DFT results

When 4H-Ge in P63/mmc (-2.4% biaxial strain in the (0001) plane) is calculated with GFN1-xTB (tight binding), the lowest optical phonon frequency at Γ (imaginary shown as negative) is 39.68 1/cm.
When Se1 Te1 Zn2 in P-4m2 (+2% uniaxial strain along [110]) is calculated with PBE, the lowest optical phonon frequency at Γ (imaginary shown as negative) is 52.85 1/cm.
When Al1 In1 Sb2 in P3m1 is calculated with PBEsol, the lowest optical phonon frequency at Γ (imaginary shown as negative) is 35.73 1/cm.
We ran SevenNet-l3i5 (machine-learned potential) on Co1 Mn2 Pt1 in P4/mmm and found that its lowest optical phonon frequency at Γ (imaginary shown as negative) is 139.2 1/cm.
When a 2D sheet of Mo1 S2 (+1.6% uniaxial strain in its plane, at right angles to a shortest lattice vector, other dimensions held) is calculated with SevenNet-l3i5 (machine-learned potential), the lowest optical phonon frequency at Γ (imaginary shown as negative) is 243.8 1/cm.
We ran r²SCAN on Ge2 N8 Si3 Sn1 in Pm (+2.4% biaxial strain in the (010) plane, other dimensions held) and found that its lowest optical phonon frequency at Γ (imaginary shown as negative) is 96.13 1/cm, its mean electronic dielectric constant ε∞ is 4.680 and its zero-frequency electronic refractive index (directional average) is 2.163.
We ran PBEsol on Sr2CaGa3Sn3H3 in R3 and found that its lowest optical phonon frequency at Γ (imaginary shown as negative) is 69.67 1/cm.
When Ti2SiGe in P-6m2 (-2.4% biaxial strain in the (0001) plane) is calculated with r²SCAN, the lowest optical phonon frequency at Γ (imaginary shown as negative) is 185.4 1/cm.
When ZnTlAlO4 in R3m is calculated with SevenNet-l3i5+D3(BJ) (machine-learned potential), the lowest optical phonon frequency at Γ (imaginary shown as negative) is 75.87 1/cm.
We ran GFN1-xTB (tight binding) on C5 Ge1 Si4 in R3m and found that its lowest optical phonon frequency at Γ (imaginary shown as negative) is 117.2 1/cm.
We ran PBE on a 2D sheet of Bi1 Sb1 Se1 Te2 (+1.6% uniaxial strain in its plane, at right angles to a shortest lattice vector) and found that its lowest optical phonon frequency at Γ (imaginary shown as negative) is 37.44 1/cm.
When Al1 Ba1 La1 O4 in I4mm is calculated with SevenNet-l3i5 (machine-learned potential) (remark: doubtful: it relaxed to a cell whose proportions differ from the given one's by over 8%), the lowest optical phonon frequency at Γ (imaginary shown as negative) is 98.09 1/cm.
When rock-salt HfC in Fm-3m (-3% uniaxial strain along [001]) is calculated with optB88-vdW, the lowest optical phonon frequency at Γ (imaginary shown as negative) is 390.8 1/cm.
When O6 Sb2 W1 in Aea2 is calculated with MACE-MPA-0+D3(BJ) (machine-learned potential) (remark: doubtful: it relaxed to a cell whose proportions differ from the given one's by over 8%), the lowest optical phonon frequency at Γ (imaginary shown as negative) is -54.60 1/cm.
We ran PET-MAD-S 1.6 (machine-learned potential) on cubic perovskite CsCdF3 in Pm-3m and found that its lowest optical phonon frequency at Γ (imaginary shown as negative) is 82.14 1/cm.
We ran MACE-MPA-0 (machine-learned potential) on B2 Mn1 in P6/mmm (remark: not the ground state) and found that its lowest optical phonon frequency at Γ (imaginary shown as negative) is 384.0 1/cm.